| formula | case | theory | remark | first moment of the minority-spin Mn d-derived conduction-band level, measured from the VBM [eV] | minority-spin Mn d conduction-band level bottom above the VBM [eV] | E_top(Mn d, minority spin, in CB) − E_VBM [eV] | fractional occupation of the conduction-band Mn d level in the minority spin channel [%] | Mn site projection of the spin-minority Mn d-derived conduction-band state [%] |
|---|---|---|---|---|---|---|---|---|
| GaAs (F-43m) with Mn replacing 3.12% of the Ga atoms (6.9×10²⁰ cm⁻³) | periodic array of neutral dopants, at the undoped r2SCAN lattice, site symmetry -43m, no spin-orbit coupling | TASK on r²SCAN geometries | not checked against measurements | 2.61 | 2.22 | 3.25 | 0.0 | 43 |